* reconstructed, initially unterminated m-HfO<sub>2</sub>(001) with S substituting for O (8.5 per nm²), recoil ejection of Hf from the surface, kick along the outward normal to the Hf atom, which has 2 Hf-O and 4 Hf-S bonds to the surface and lies 1.38 Å below the highest atom, 1.06 nm² cell at 0 K, one trajectory after a recoil of 14.1 eV, the departing fragment being the kicked atoms with any ligands that hung on them, less any that have broken away: r2SCAN molecular dynamics (remark: may be off, as the trajectory didn't conserve energy well) kinetic energy of the departing fragment along the normal (at 123.25 fs) 4.16 eV, kinetic energy of the departing fragment along the normal (at 153.25 fs) 1.30 eV, kinetic energy of the departing fragment along the normal (at 204.25 fs) 0.53 eV, kinetic energy of the departing fragment along the normal (at 303.25 fs) 0.23 eV
* Si<sub>0.5</sub>Ge<sub>0.5</sub>(100)-(2×1) with one H on each dimer atom, then O added at 13.1 per nm², recoil ejection of SiO2(OH)2 from the surface, kick along the outward normal to the group SiO2(OH)2 as a whole with ligands that it shared with its neighbours, which has 1 O-Ge and 1 O-Si bonds to the surface and whose Si lies 1.80 Å below the highest atom, 1.22 nm² cell at 0 K, one trajectory after a recoil of 12.43 eV, the departing fragment being the kicked atoms with any ligands that hung on them, less any that have broken away: r2SCAN molecular dynamics (remark: may be off, as the trajectory didn't conserve energy well) kinetic energy of the departing fragment along the normal (at 11.8 fs) 9.52 eV, kinetic energy of the departing fragment along the normal (at 23.8 fs) 5.94 eV, kinetic energy of the departing fragment along the normal (at 40.3 fs) 2.55 eV, kinetic energy of the departing fragment along the normal (at 65.54 fs) 0.99 eV, kinetic energy of the departing fragment along the normal (at 112.96 fs) 0.45 eV, kinetic energy of the departing fragment along the normal (at 164.82 fs) 0.30 eV
* amorphous SiO<sub>2</sub> with Si-CH<sub>3</sub> at a density of 4.1 nm⁻², recoil ejection of Si(CH3)2 from the surface, E<sub>recoil</sub> = 15.83 eV applied to Si(CH<sub>3</sub>)<sub>2</sub> as a whole along the outward surface normal, 2 Si-O surface bonds, Si 2.64 Å below the topmost atom, 1.45 nm² cell, 0 K, single trajectory, desorbing fragment = kicked atoms and any ligands dragged along, minus those lost: r2SCAN molecular dynamics (remark: a learned potential made the glass) kinetic energy of the departing fragment along the normal (at 72.18 fs) 3.25 eV, kinetic energy of the departing fragment along the normal (at 89.35 fs) 1.97 eV, kinetic energy of the departing fragment along the normal (at 116.35 fs) 0.85 eV, kinetic energy of the departing fragment along the normal (at 150.71 fs) 0.54 eV, kinetic energy of the departing fragment along the normal (at 189.79 fs) 0.39 eV, kinetic energy of the departing fragment along the normal (at 233.27 fs) 0.36 eV
* (-111) surface of monoclinic ZrO<sub>2</sub>, originally clean, then Br-substituted (O replaced by 2 Br, 5.3 per nm²), recoil ejection of ZrBr2 from the surface, outward normal recoil of the entire ZrBr<sub>2</sub> group, E = 12.04 eV (2 Zr-O + 2 Zr-Br bonds to the substrate, Zr depth 1.93 Å from the topmost atom), 1.33 nm² lateral cell, 0 K, 1 trajectory, ejected fragment = kicked atoms + ligands carried along − any that split off: r2SCAN molecular dynamics (remark: may be off, as the trajectory didn't conserve energy well) kinetic energy of the departing fragment along the normal (at 167.42 fs) 2.60 eV, kinetic energy of the departing fragment along the normal (at 202.58 fs) 2.05 eV, kinetic energy of the departing fragment along the normal (at 245.78 fs) 1.54 eV, kinetic energy of the departing fragment along the normal (at 292.1 fs) 1.40 eV
* initially bare Cu(111), then modified (added N: 6.1 per nm²), recoil ejection of CuN from the surface, kick along the outward normal to the group CuN as a whole with ligands that it shared with its neighbours, which has 5 Cu-Cu, 1 Cu-N and 3 N-Cu bonds to the surface and whose Cu is outermost, 0.66 nm² cell at 0 K, one trajectory after a recoil of 8.445 eV, the departing fragment being the kicked atoms with any ligands that hung on them, less any that have broken away: r2SCAN molecular dynamics kinetic energy of the departing fragment along the normal (at 12.96 fs) 7.13 eV, kinetic energy of the departing fragment along the normal (at 25.81 fs) 4.82 eV, kinetic energy of the departing fragment along the normal (at 40.36 fs) 2.75 eV, kinetic energy of the departing fragment along the normal (at 65.44 fs) 1.23 eV, kinetic energy of the departing fragment along the normal (at 96.31 fs) 0.81 eV, kinetic energy of the departing fragment along the normal (at 135.61 fs) 0.59 eV